DFT-LDA predicts that a two-dimensional (2D) nanosheet of GaS (space group #187) (1 layer) has a cleavage energy of 0.14 J/m².